{"formula": "tetragonal ThRu2Si2(001)", "sg": "No. 139", "xc": "r2SCAN", "electron work function [eV]": 2.36}
{"formula": "trigonal Ti3C2Sb(0001)", "sg": "No. 164", "xc": "r2SCAN", "electron work function [eV]": 5.23}
{"formula": "trigonal Hf3In2C2(0001)", "sg": "No. 164", "xc": "PBEsol", "electron work function [eV]": 4.19}
{"formula": "monoclinic Ti2Mo2N5(010)", "sg": "No. 12", "xc": "r2SCAN", "electron work function [eV]": 3.57}